r2SCAN+rVV10 gives ZrMoSe4 in Pmmn (on the lattice of ZrMoS4) (remark: without LO-TO splitting) a highest-frequency Γ mode without LO–TO splitting of 318 cm⁻¹.